Simulation summary

compound & symmetry & theory & d$_{min}$(Al–first shell) [Å] & largest Al–ligand distance in the first coordination shell [Å] \\
\hline
monoclinic ordered In$_{2.5}$Al$_{0.5}$N$_{2}$P & Cm & DFT (PBE) & 1.893 & 2.039 \\
monoclinic InAl$_{2}$N$_{3}$ & Cm & DFT (PBE) & 1.860 & 1.985 \\
monoclinic AlScTa$_{2}$O$_{8}$ & P2 & DFT (PBEsol) & 1.912 & 1.988 \\
monoclinic GaAlO$_{3}$ & Cm & DFT (PBE) & 1.791 & 2.027 \\
monoclinic Ti$_{3}$Co$_{2}$Al$_{2}$ & C2/m & DFT (PBEsol) & 2.465 & 3.188 \\